Calculated properties

When the reaction [S]* + HfCpCl3 → Cl* + [S]Hf(C5H5)Cl2* (HfCpCl3 = trichloro(cyclopentadienyl)hafnium) at a full inhibitor layer of butanethiol (bound by BuSH → C4H9* + S* + ½ H2; 2.7 per nm²) on W(110) (clean surface) (surface cell area 1.48 nm²) is calculated with rev-vdW-DF2//r2SCAN+rVV10 (remark: not checked against measurements; the separated products may be too high), the reaction energy (from the separated reactants to the separated products) is 3.70 eV.
When the reaction Cl* + H* → HCl(g) (recombinative desorption) at the two atoms of one dimer (C-Cl and C-H) on otherwise H-covered diamond(001)-2×1 (1.01 nm² supercell) is calculated with rev-vdW-DF2//r2SCAN+rVV10 (remark: not checked against measurements), the reaction energy (to the separated products) is 3.03 eV.
We ran optB88-vdW//rev-vdW-DF2 on HCl(ads) → Cl(ads) + H(ads) on Mo(110) with 8.0 Cl atoms per nm² preadsorbed (supercell area of 1.12 nm²) (remark: not checked against measurements; the layer rearranges into a higher form than its reference, and a lower one may exist) and found that its reaction energy (each species adsorbed separately) is -1.25 eV.
We ran optB88-vdW//rev-vdW-DF2 on the reaction P2* → 2 P* on Si-terminated TaSi2(10-12) (remark: not checked against measurements; the surface itself rearranges) and found that its reaction energy (each species adsorbed separately) is -0.11 eV.
When the reaction Ru(cyclo[CCHCHCHCHCH])(tmm)* → Ru(tmm)* + cyclo[CCHCHCHCHCH]* on Ru(0001) (tmm: trimethylenemethane) is calculated with optB88-vdW//rev-vdW-DF2 (remark: this method puts whole depositions too far uphill), the reaction energy (each species adsorbed separately) is 0.59 eV.
We ran r2SCAN+rVV10//rev-vdW-DF2 on the reaction (Cp)* → cyclo[CCHCHCHCH]* + H* on Si-terminated C49-TiSi2(021) (axes a < c < b) (remark: not checked against measurements) and found that its reaction energy (each species adsorbed separately) is -0.32 eV.
When the etch step (*Si)SiHCl2 + H(g) → *Si• + SiH2Cl2(g) (H• breaking the last Si-Si back bond) on H-terminated Si(111) with one H per top-layer Si atom (1.15 nm² supercell) is calculated with r2SCAN+rVV10 (remark: not checked against measurements), the reaction energy (from the separated reactants to the separated products) is -0.94 eV, the reaction energy (from the separated reactants to the adsorbed products, before desorption) is -1.21 eV and the desorption energy of the gaseous product is 0.27 eV.
We ran optB88-vdW//rev-vdW-DF2 on the reaction Al(CH3CH(CH2)CH3)(Cp)* → Al(Cp)* + CH3CH(CH2)CH3* on Al-terminated γ-TiAl(110) (remark: this method puts whole depositions too far uphill) and found that its reaction energy (each species adsorbed separately) is 0.01 eV.
When the reaction O-H* + Hf(NMe2)4 → O-Hf(NMe2)3* + HNMe2 (Hf(NMe2)4 = tetrakis(dimethylamido)hafnium) at a full inhibitor layer of butyl(dimethylamino)dimethylsilane (bound by SiMe2(nBu)(NMe2) + H* → SiC6H15* + C2H7N; 2.1 per nm²) on amorphous SiO2 with 4.1 OH/nm² (surface cell area 1.45 nm²) is calculated with r2SCAN+rVV10 (remark: not checked against measurements; one patch of a glass that a learned potential made; the slab has a lower form), the reaction energy (from the separated reactants to the adsorbed products) is -1.10 eV and the reaction energy (from the separated reactants to the separated products) is -0.56 eV.
When the reaction RhCl(CO)2* + Si* → Rh(CO)2* + SiCl* on Si-terminated MnP-type RhSi(011) (axes b < a < c) is calculated with r2SCAN+rVV10//rev-vdW-DF2 (remark: this method puts whole depositions too far uphill), the reaction energy (each species adsorbed separately) is -0.30 eV.
When the conversion of adsorbed Ti(NH)Cl2 to adsorbed Ti(HCl)NCl on the N/Ti-terminated TiN(100) surface is calculated with optB88-vdW//rev-vdW-DF2 (remark: this method puts whole depositions too far uphill), the reaction energy (each species adsorbed separately) is 2.87 eV.
We ran PBE0-D3(BJ) on r2SCAN+rVV10 geometries on the reaction Si-C + HCl → Si-Cl + H-C of one molecule with one Si-C bond in Si32C16O48H32 supercell representing OSG (SiCOH) with one CH2 bridge per three oxygen bridges (for one 1.87 Å Si–C bond selected for low transition-state energy, attacked Si coordinated by 2 O and 2 C, leaving C by 2 H and 2 Si, at 108°, 108° and 120° to the breaking bond) (remark: the same calculation in r2SCAN+rVV10 missed its lab check on reaction energies; the glass is a bond-switching model) and found that its reaction energy (from the free gas and the empty glass, negative if favourable) is 0.05 eV.